Computed values

## Ti5Si3 [P63/mcm], (10-10) surface
r2SCAN meta-GGA results
E_surf: 2.44 J m⁻²

## cubic barium stannate, temperature: 300
HSE06 hybrid DFT results
largest eigenvalue of the κl tensor at 300 K (HSE06 + BTE): 7.95 W/mK
mean lattice contribution to the thermal conductivity at 300 K with all elements monoisotopic (Boltzmann equation, HSE06): 8.03 W/mK
4-phonon scattering normalised by total scattering for heat-transporting modes at 300 K (phonon Boltzmann equation, HSE06 hybrid DFT): 13.9 %
thermal-conductivity-weighted median phonon mean free path at 300 K from HSE06 BTE calculations: 12.6 nm
HSE06 lattice thermal conductivity in the a direction at 300 K from the phonon BTE: 7.95 W/mK
κL along b at 300 K (BTE, HSE06): 7.95 W/mK
experiment: thermal conductivity 9.7 W/(m K) (cubic, ceramic, 298 K, about 95% dense, laser flash)

## ordered In0.75Al0.25P [P-43m, #215]
HSEsol results
formation energy from the elements: -0.41 eV/atom

## Er2CuSe [Cmcm]
r2SCAN meta-GGA results
average volume per atom: 22.0 A^3/atom